Computed values

With an independent-particle absorption spectrum (r2SCAN+rVV10, shifted to G0W0's gap), we obtain for chalcopyrite MgSnAs₂ (I-42d) (gap: G0W0, wavelength: 589, thickness: 500) a n at 589 nm of 3.58 and a refractive-index anisotropy at 589 nm of 0.067.